DFT results

According to SCAN+rVV10, PtNi3 (I4/mmm) (magnetic ordering: ferromagnetic) has a density of states within about 0.4 eV of the Fermi level of 1.063 states/eV per atom, a spin polarisation near the Fermi level of -69.72 % and a largest spin moment on one atom of 0.893 μB.
According to PBEsol, Cr5Al2CN2 (R-3m) (spin-restricted) has a density of states within about 0.4 eV of the Fermi level of 1.052 states/eV per atom and an energy relative to the ferromagnetic start of 43.88 meV per Cr atom.